First-principles data

- W diffusion along the Σ11 (332)[1-10] symmetric tilt grain boundary in bcc Mo: r2SCAN (remark: this method missed its lab check) total activation energy for diffusion along [11̄0] 3.42 eV, total activation energy for diffusion along [113̄] 3.06 eV, activation energy difference relative to bulk diffusion, along the easiest direction -1.65 eV, ΔQ + E_seg for the direction of lowest activation energy, with ΔQ = Qgb − Q_bulk -1.64 eV
- titanium aluminum carbide (Ti₂AlC) (space group P6₃/mmc, No. 194), vacancy-mediated migration of iridium, Al-site substitutional–vacancy pair, vacancy also on the Al site: PBEsol on r²SCAN geometries (remark: the same calculation in r2SCAN missed its lab check) Q at fixed vacancy concentration 0.61 eV